DFT results

With HSE06 (partly with r2SCAN force constants) + T-matrix and Boltzmann transport, we obtain for substitutional Ge on the In site (Ge$_\text{In}$) in cubic In$_{2}$O$_{3}$ (S6-symmetric In site, charge +1, no free-carrier scattering, 1e20 defects/cm³) (remark: the same calculation in r2SCAN missed its lab check on dopants that give free carriers; the defect's scattering is probably a little low) a lattice thermal conductivity at 300 K (free paths limited by boundaries to 20 nm) of 3.64 W/(m K), a lattice thermal conductivity at 300 K (free paths limited by boundaries to 100 nm) of 5.98 W/(m K) and a lattice thermal conductivity at 300 K (free paths limited by boundaries to 1000 nm) of 9.90 W/(m K).

Calculations on an O atom (bonded to 1 In, 1 Ga and 2 Zn; to 1 In, 2 Ga and 1 Zn without the defect; 3.55 Å from the defect) at interstitial H (charge +1; as a hydroxyl; nearest metals Ga at 2.5 Å, In at 2.6 Å, In at 2.7 Å, In at 2.9 Å and Ga at 2.9 Å) in non-crystalline InGaZnO$_{4}$ with DFT-r2SCAN (remark: not checked against measurements; a learned potential made the glass; includes a lasting rearrangement of the glass; without the cell's charged background, about 0.2 eV higher per unit of positive charge; with the core hole its sign may differ) yield an initial-state O 1s binding-energy shift (relative to its element's mean in the defect-free film) of -0.32 eV and an initial-state O 1s binding-energy shift (relative to the same atom without the defect) of -0.08 eV.

Calculations on gaseous thiophene with binary-encounter-Bethe (BEB) theory on Hartree-Fock orbitals with an ωB97M-V threshold (remark: not checked against measurements) yield an electron-impact ionization rate coefficient (Maxwellian electrons, kT = 2 eV) of 4.9e-16 m³/s, an electron-impact ionization rate coefficient (Maxwellian electrons, kT = 3 eV) of 3.3e-15 m³/s, an electron-impact ionization rate coefficient (Maxwellian electrons, kT = 5 eV) of 1.9e-14 m³/s and an electron-impact ionization rate coefficient (Maxwellian electrons, kT = 10 eV) of 8.8e-14 m³/s.

With r2SCAN+rVV10, we obtain for the band of the rock of CH3 bonded to N (mixed with the antisymmetric N-C stretch of CH3 bonded to N; the 4th highest in wavenumber of 6 such; one mode per cell) at the reacting site after the step O-H* + SiMe2(NMe2)2 → O-SiMe(NMe2)2* + CH4 on amorphous SiO$_{2}$ with a surface OH density of 4.1 nm⁻² (1.5 nm² cell) (remark: one small patch, and a learned potential made the glass; the product may have lower forms) a share of the named motion in the band of 64 %.

Calculations on wurtzite Zn0.67Mg0.33O with Ti on 2.08% of the cation sites and compensating vacancies on 2.08% of the cation sites (stress-free, one quasi-random Zn30Mg16TiO48 cell, uniform polarization reversal through the layered hexagonal structure) with r2SCAN+rVV10 (remark: not checked against measurements) yield a switching barrier of 30.2 meV per formula unit, an energy of the reversed state relative to the start, with the dopants left in place of 4.5 meV per formula unit and a spontaneous polarization (half the charge switched along c) of 79.3 μC/cm².

Calculations on the gas-phase dissociative ionization e⁻ + GeH3(OtBu) → GeH3⁺ + OtBu + 2 e⁻ with PBE0-D3(BJ)//ωB97X-D3(BJ) (remark: not checked against measurements) yield a thermochemical threshold energy at 0 K of 11.55 eV.

With vdW-DF2, we obtain for SiCl$_{3}$ on clean Cu(111) (coverage 1.14 per nm², intact) (remark: the same calculation in r2SCAN+rVV10 missed its lab check) an adsorption energy (negative if bound) of -1.79 eV.

Calculations on the etch step (*Si)(*SiH)SiH2 + H(g) → (*Si)SiH3 + *SiH• (H• breaking the Si-Si chain bond; once the site has reacted with 1 H2) on Si(110), with one H on each top Si atom (1.25 nm² cell) with HSE06-D3(BJ)//r2SCAN+rVV10 (remark: this method missed its lab check on barriers; no saddle was found; other bonds change too; semilocal DFT tends to lower or remove radicals' barriers) yield an activation barrier (from the start of the path) of 1.36 eV.

Calculations on the 6-cation-layer α-Ga$_{2}$O$_{3}$(0001) slab (corundum, R$\bar{3}$c) in vacuum (indexed on a 5.0 × 5.0 × 13.4 Å cell, bare) with one-shot HSE06 on r2SCAN+rVV10 orbitals and geometries (remark: not checked against measurements) yield a surface energy (mean of both faces) of 1.1 J/m², an energy relative to the bulk β (C2/m) phase of 311.4 meV per cation and an energy of the crystal that it was cut from relative to the bulk β (C2/m) phase of 72.4 meV per cation.

With DFT-HSE06, we obtain for the Σ83 (735)[11-2] symmetric tilt grain boundary in diamond-cubic C (remark: from thin grains and few k-points, so it can be tenths of an eV off) a theoretical band gap of 5.52 eV, a highest occupied level relative to the bulk valence band maximum of -0.24 eV and a lowest empty level relative to the bulk conduction band minimum of -0.08 eV.

Calculations on the reaction Ta-O + H2 → Ta-H + H-O of one molecule with one Ta-O bond in amorphous Ta2O5 (at one 2.05 Å bond picked as typical, with the attacked Ta bonded to 6 O, and the leaving O to 3 Ta at angles of 108° and 124° to the bond) with r2SCAN+rVV10 (remark: a learned potential made the glass; reducing the cations instead may be far more favourable; the attacked bond doesn't fully break) yield a zero-point correction to the reaction energy (from the free gas and the empty glass) of 0.27 eV.

Calculations on the reaction (CH3)3CNH2* + O* → CH3C(CH2)(CH3)NH2* + OH* on Mo(110) with r2SCAN+rVV10//rev-vdW-DF2 (remark: not checked against measurements) yield a reaction energy (each species adsorbed separately) of 0.52 eV.

With DFT-r2SCAN, we obtain for hydrogen interstitial defect in amorphous In-Ga-Zn oxide of metal composition In:Ga:Zn = 4:1:1 (charge +1, as a hydroxyl whose O is bonded to Zn at 1.99 Å, Ga at 2.07 Å, In at 2.24 Å, with the next O 1.49 Å from H) (remark: a learned potential made the glass; this method's wavenumbers just missed their lab check) a harmonic O-H stretch wavenumber of 2533 cm-1, a O-H bond length of 1.025 Å and a Bader charge of H of 0.63 e.

Calculations on the aqueous cleavage of the Si-N bond of Si(NH2)2F-NHSiH3 (a cluster model of silicon nitride) by acetic acid (3 further explicit waters, etchant at 1 mol/L, associative path) with LC-ωPBE-D3(BJ)/SMD//B3LYP-D4 (remark: this method missed its lab check) yield a Gibbs energy of the product complex relative to the separated reactants (25 °C) of -39.8 kJ/mol.

With HSE06 ΔSCF on r2SCAN geometries, we obtain for an oxygen–hafnium divacancy (Vac$_\text{O}$–Vac$_\text{Hf}$) in zircon-type HfO$_{4}$Si (charge -2, atom: Hf with 7 O at 1.97 to 2.42 Å, 2.3 Å from the defect) (remark: such values missed their lab check, which had only other elements; the frozen core may make Hf's shifts 10 to 20% too large) a core-level Hf 4f binding-energy shift (relative to the perfect crystal) of -0.40 eV.

With r2SCAN+rVV10//rev-vdW-DF2, we obtain for the reaction Mo(N(CH3)2)4* + H* → Mo(N(CH3)2)3* + HN(CH3)2* on Mo/N-terminated β-Mo2N(001) (remark: the same calculation in rev-vdW-DF2 missed its lab check; may include the slab's own magnetism; a lower path, on which other bonds change too, may exist) an activation barrier from the separately adsorbed reactants of 1.38 eV.

Calculations on the gas-phase reaction AuMe(CNMe) → AuMe + CNMe (CNMe: methyl isocyanide) with ωB97M(2)//PBE0-D3(BJ) (remark: this method missed its lab check) yield a bond dissociation enthalpy at 298 K of 177.3 kJ/mol.

Calculations on an isolated pair of neutral Mn and Cd atoms (lowest electronic state found, relative to the separate atoms) with scalar-relativistic PBE0 (remark: not checked against measurements) yield an interaction energy (0.7 Å apart) of 581.6 eV, an interaction energy (0.8 Å apart) of 346.2 eV, an interaction energy (0.9 Å apart) of 217.3 eV, an interaction energy (1 Å apart) of 141.8 eV, an interaction energy (1.1 Å apart) of 94.91 eV and an interaction energy (1.2 Å apart) of 64.22 eV.

With DFT (LDA), we obtain for brookite-phase TiO$_{2}$ with 1 of the Ti sites in 16 formula units occupied by Te (stress-free) (remark: the same calculation in r2SCAN+rVV10 missed its lab check; these methods wrongly put other TiO2 phases below rutile; the brookite cell's phonons weren't tested) an energy relative to the rutile phase of -23.2 meV per formula unit.

Calculations on a free-standing (101) slab, 1.19 nm thick, of MoSi$_{2}$ (I4/mmm) (12 atomic layers, both faces Si-terminated and cut 0.99 Å above the next Mo layer) with DFT-r2SCAN yield a density of states at the Fermi level of 0.413 states/(eV atom).

With HSE06-D3(BJ)//r2SCAN+rVV10, we obtain for the etch step (*Ge)2(*SiH)GeH + HF(g) → (*Ge)2(*SiH)GeF + H2(g) (HF replacing H) on Si0.5Ge0.5(100)-(2×1), with one H on each dimer atom (1.22 nm² cell) (remark: r2SCAN+rVV10 missed its lab check on barriers; a lower path may exist; one random arrangement of the alloy) an activation barrier (from the adsorbed state) of 1.61 eV, a transition-state energy (relative to the separated reactants) of 1.42 eV, a reverse barrier (from the adsorbed products) of 1.71 eV and an overall barrier (largest rise from any state to a later one, desorption included) of 1.61 eV.

Calculations on the reactant complex of the gas-phase reaction Ru(EtCp)(dmpd) + Si(OH)4 → Ru(OSi(OH)3)(EtCp) + Hdmpd (singlet; second reactant: a molecular model of a silanol, in a model with no Si-H; surface modeled: silica; Hdmpd: 2,4-dimethyl-1,3-pentadiene, dmpd: 2,4-dimethylpentadienyl) with ωB97X-D3(BJ) yield a Ru-C distance (bond that the reaction breaks) of 2.14 Å, a Ru-C Mayer bond order (bond that the reaction breaks) of 2.98, a H-O distance (bond that the reaction breaks) of 0.98 Å, a H-O Mayer bond order (bond that the reaction breaks) of 0.85, a Ru-O distance (bond that the reaction forms) of 3.55 Å and a Ru-O Mayer bond order (bond that the reaction forms) of 0.00.

With PBE0-D3(BJ), we obtain for gaseous GeF4(PMe3) a shortest Ge-F distance (centre to ligand) of 1.721 Å, a longest Ge-F distance (centre to ligand) of 1.747 Å, a Ge-P distance (centre to ligand) of 2.422 Å, an intrinsic atomic orbital charge on the central Ge of 1.75 e and a Bader charge on the central Ge of 2.55 e.

Calculations on monoclinic (P21/c) Hf0.5Zr0.5O2 with Y on 3.12% of the cation sites and Ta on 3.12% of the cation sites (stress-free, one quasi-random Hf15Zr15YTaO64 cell) with DFT-HSE06 yield a mean static permittivity (at fixed strain) of 18.3, a lowest principal static permittivity (at fixed strain) of 15.4, a middle principal static permittivity (at fixed strain) of 18.9 and a highest principal static permittivity (at fixed strain) of 20.7.

Calculations on the reaction Hf(NMe2)4 → Hf(NMe2)3* + NMe2* (Hf(NMe2)4 = tetrakis(dimethylamido)hafnium) at a full inhibitor layer of butanal (bound by butanal → C4H7O* + ½ H2; 4.0 per nm²) on bare tungsten(110) (1.48 nm² cell) with r2SCAN+rVV10 (remark: not checked against measurements; the inhibitors move aside, over an unknown barrier) yield a reaction energy (from the separated reactants to the adsorbed products) of 0.44 eV.

With DFT-r2SCAN, we obtain for Ru substituting for W at the (110) stacking fault in Si$_{2}$W (I4/mmm) (with a shift of 1/4[1-11]) a Bader charge of Ru (on the site nearest the fault plane) of -0.69 e, a distance from Ru to its nearest atom (on the site nearest the fault plane) of 2.558 Å, a Bader charge of Ru (far from the fault) of -0.65 e, a distance from Ru to its nearest atom (far from the fault) of 2.617 Å and a relaxation volume (far from the fault) of -1.6 Å³.

With ωB97M-V//PBE0-D3(BJ), we obtain for the gas-phase reaction PtF3 → PtF2 + F (remark: not checked against measurements; spin-orbit coupling is treated only roughly) a reaction enthalpy at 298 K of 222.3 kJ/mol.

With LAK on r2SCAN geometries, we obtain for an In atom (neighbours O at 2.01, 2.08, 2.19, 2.22 and 2.40 Å; nearest metal In at 3.11 Å; 6.75 Å from the defect) at an O vacancy (charge +1; the missing O was bonded to 2 In and 2 Zn; nearest metals In at 1.7 Å, In at 2.1 Å, Zn at 2.4 Å, Zn at 2.7 Å and Zn at 2.9 Å) in amorphous In-Ga-Zn oxide (In:Ga:Zn = 5:1:6) (remark: a learned potential made the glass; it may ionize in a larger cell; this form is never the stable one in HSE06) a net s spin on the atom (in its PAW sphere) of 0.001 electrons, a net p spin on the atom (in its PAW sphere) of 0.000 electrons and a net d spin on the atom (in its PAW sphere) of 0.000 electrons.

Calculations on H_i near the interface of Al$_{0.25}$Ga$_{0.75}$As grown pseudomorphically on GaAs(001) (5.6 Å into the Al0.25Ga0.75As from interface 1, bonded to 1 As + 1 Ga at charge +1, bonded to 1 Al at charge -1) with DFT-HSE06 (remark: one site in one model; this method missed its lab check) yield an effective correlation energy U (charge 0) of -1.02 eV.

Calculations on interstitial Co in 4H-SiC (P63mc) (4H polytype, charge +1, spin 1, about C3v symmetry, nucleus: Si with 4 C at 1.88 to 1.90 Å, 3.78 Å from the atom with the most spin, mean of 3 alike) with PBEsol on HSE06 geometries yield a net spin on the atom (in its Voronoi cell) of 0.013 electrons.

Calculations on the dissociation of adsorbed CH$_{3}$CH(CH$_{3}$)CHC(CH$_{3}$)CH$_{3}$ into adsorbed CH$_{3}$C(CH$_{3}$)CHC(CH$_{3}$)CH$_{3}$ and H on Ru(10$\bar{1}$1) with RPBE//rev-vdW-DF2 yield an energy of the transition state relative to the gas-phase reactant of 0.78 eV.

Calculations on a free-standing (111) film of 2 cation layers cut from polar orthorhombic (Pca21) ZrO2 (polar axis c, bare) with r2SCAN+rVV10 (remark: not checked against measurements; the k-mesh can miss a band edge) yield an ionisation energy (polarization's positive face) of 6.92 eV, an ionisation energy (polarization's negative face) of 7.27 eV, an electron affinity (polarization's positive face) of 2.76 eV, an electron affinity (polarization's negative face) of 3.11 eV and a theoretical band gap (counting any surface states) of 4.2 eV.